{"compound": "amorphous 2:3:1 indium-gallium-zinc oxide", "system": "Ga atom (bonded to 5 O; 2.31 Å from the defect) at interstitial H (charge +1; as a hydroxyl; nearest metals Ga at 2.3 Å, Ga at 2.6 Å, In at 2.6 Å, In at 3.0 Å and Ga at 3.0 Å)", "method": "HSE06 on r²SCAN geometries", "remark": "such values missed their lab check; a learned potential made the glass", "C_Q (e²qQ/h) of ⁷¹Ga [MHz]": 11.9}
{"compound": "gaseous AlBrI2", "system": "name: bromodiiodoaluminium", "method": "G0W0@ωB97X-D3(BJ)//ωB97X-D3(BJ)", "remark": "not checked against measurements", "vertical ionization energy from occupied level 8 (counted from the HOMO, degenerate levels as one) [eV]": 14.6, "vertical ionization energy from occupied level 9 (counted from the HOMO, degenerate levels as one) [eV]": 21.5, "vertical ionization energy from occupied level 10 (counted from the HOMO, degenerate levels as one) [eV]": 24.4}
{"compound": "OH/H-terminated Si(100)-(2×1) (one of each per dimer, all OH on the same side of the dimer row)", "system": "band of the Si-O stretch of OH bonded to Si (one mode per cell) at the reacting site after the step O-H* + O-MoO2Cl* → (O)2MoO2* + HCl (earlier: MoO2Cl2 binds at O-H and loses Cl as HCl), 1.2 nm² surface cell", "method": "r²SCAN+rVV10", "remark": "the product may have lower forms", "wave number (harmonic) [cm-1]": 802, "vibrational wavenumber in the harmonic approximation with hydrogen exchanged for deuterium [cm-1]": 814}
{"compound": "the aqueous oxidation of the Ge-Si bond of Ge(SiH3)3-SiH3 (a cluster model of SiGe) by H2O2 with HF", "system": "3 further explicit waters, etchant at 1 mol/L, its parts already together, multistep oxidation", "method": "PBE0-D3(BJ)/SMD//B3LYP-D4", "remark": "this method missed its lab check; in ωB97M-V/SMD it lies below a neighboring minimum, so is no barrier from that side", "G_rel of the 1st TS (Si–O formation with 2-fold H transfer, 25 °C, separated reactants as reference) [kJ mol⁻¹]": 91.4}
{"compound": "surface reaction MoCl4_ads → MoCl3_ads + Cl_ads on Mo(321) with 7.2 × 10¹⁴ cm⁻² of preadsorbed CH3", "system": "supercell area of 1.11 nm²", "method": "harmonic transition-state theory on r²SCAN+rVV10//rev-vdW-DF2", "remark": "the same calculation in rev-vdW-DF2 missed its lab check on clean surfaces' barriers; the layer rearranges into a higher form than its reference, and a lower one may exist; an adsorbed state may be short-lived; the saddle has no imaginary mode on a rigid slab; the search may have missed a lower arrangement of the layer; may be too fast, as any rise to the separated fragments isn't counted", "log10 of the rate constant of the forward reaction in s⁻¹ at 200 °C": 9.8, "log10 of the rate constant of the forward reaction in s⁻¹ at 300 °C": 10.3, "log10 of the rate constant of the forward reaction in s⁻¹ at 400 °C": 10.7}
{"compound": "bare Ag(111)", "system": "ordered monolayer of the sulfonic acid C18H38O3S (R-SO3H → RSO3* + ½ H2, R = octadecyl), 3.97 molecules per nm², 2 per cell", "method": "BEEF-vdW on rev-vdW-DF2 geometries", "remark": "this kind of calculation missed its lab check; such changes were mostly too negative", "work function change upon coating [eV]": -0.80}
{"compound": "near-interface oxygen vacancy in a-HfO2/a-Al2O3", "system": "0.1 Å into the amorphous Al2O3 from interface 1, total charge 0, reaction: the O vacancy + H2 → 2 H on its cations", "method": "HSE06 + transition-state theory with a kT/h prefactor", "remark": "one path at one site in one model; the vacancy has moved by the start; more than one step, with one saddle converged; a lower spin state wasn't relaxed; not checked against measurements", "log10 of the ZPE-corrected forward rate constant in s⁻¹ at 125 °C": 0.6, "log10 of the ZPE-corrected forward rate constant in s⁻¹ at 400 °C": 5.8}
{"compound": "amorphous 3:2:1 indium-gallium-zinc oxide", "system": "Ga atom (bonded to 3 O and 1 H; to 4 O without the defect; 1.68 Å from the defect) at an O vacancy holding one H (charge -1; as H on metal; the missing O was bonded to 2 In and 2 Ga; nearest metals Ga at 1.7 Å, Ga at 1.9 Å, In at 2.9 Å, In at 3.4 Å and In at 3.4 Å)", "method": "DFT-r2SCAN", "remark": "such values missed their lab check; a learned potential made the glass; it may ionize in a larger cell; metals trap two of the electrons, and in HSE06 such forms are almost never as stable as charge +1; includes a lasting rearrangement of the glass", "C_Q (e²qQ/h) of ⁷¹Ga [MHz]": -23.4, "EFG tensor asymmetry": 0.60}
{"compound": "wurtzite GaN with Li on 8.33% of the cation sites and Ti on 16.7% of the cation sites", "system": "stress-free, one quasi-random Ga36Ti8Li4N48 cell, uniform polarization reversal through the layered hexagonal structure", "method": "HSE06 on r²SCAN+rVV10 geometries", "calculated band-gap energy (at the transition state) [eV]": 2.13}
{"compound": "the reaction Rh(acac)(cod)* → Rh(acac)* + cod* on Rh(111) precovered with 1.3 acac per nm²", "system": "1.57 nm² cell, acac: acetylacetonate, cod: 1,5-cyclooctadiene", "method": "optB88-vdW//rev-vdW-DF2", "remark": "the same calculation in rev-vdW-DF2 missed its lab check on clean surfaces' barriers; the clean surface's value is doubtful; it binds differently on the clean surface", "TS energy shift, covered minus clean surface, gas-referenced [eV]": 0.73}
{"compound": "hexagonal La2O3", "system": "nearest-neighbor N_O–Si_La pair, charge +2, at a 4-fold site of O, C1 symmetry, local vibrational mode: the highest of 5, shared by the defect's N and Si", "method": "PBEsol at r²SCAN's lattice", "remark": "its lab check passed, but had no case like this", "wave number within the harmonic approximation [cm-1]": 827}
{"compound": "SiMe2(NMe2)2 adsorbed on aminated monoclinic HfO2(001), with 3.8 bridging NH2 and 3.8 bridging OH per nm²", "system": "coverage 0.95 per nm², intact", "method": "r²SCAN+rVV10", "remark": "the surface is metastable, as it has a lower form", "closest H···N hydrogen-bonding contact, surface N-H as donor [Å]": 2.15, "largest Δd(Si-N) on adsorption [Å]": 0.023, "largest Δd(C-N) on adsorption [Å]": 0.012}
{"compound": "ZnO (P63mc) with As on 1.39% of the Zn sites (5.9×10²⁰ cm⁻³)", "system": "periodic array of neutral dopants, at the undoped r2SCAN lattice, site symmetry m, no spin-orbit coupling", "method": "TASK on r²SCAN geometries", "remark": "the same calculation in HSE06 missed its lab check; another form is close in energy, and other methods may prefer it", "calculated Eg(doped) − Eg(undoped), taken between host-like band edges [eV]": 0.078}
{"compound": "bare monoclinic WO3(001)", "system": "etch step *OH + *OH → *O + H2O(g) (H2O forming from OH and a neighbouring OH; once the site has reacted with 2 HCl), 1.08 nm² cell", "method": "HSE06-D3(BJ)//r²SCAN+rVV10", "remark": "not checked against measurements; other bonds change too; the initial surface may have a lower form", "ΔEr to the separated products at the best site found [eV]": 0.31}
{"compound": "MgZnO2", "space_group": "Pmc21", "system": "interstitial Co, an ordered alloy", "method": "r²SCAN with HSE06 band edges", "remark": "a lower state may be missing", "upper limit of the stable charge-state range [e]": 3, "minimum stable charge state [e]": 0.00}
{"compound": "Pt2Si", "space_group": "I4/mmm", "system": "freestanding nanowire (growth direction [100], diameter 1.09 nm), 24 atoms per unit cell, composition Pt16Si8", "method": "RPBE on rescaled r²SCAN geometries", "remark": "not checked against measurements", "E − E_bulk per atom at 0 K [eV per atom]": 0.471, "excess energy per unit nominal surface area at 0 K [J/m2]": 1.30}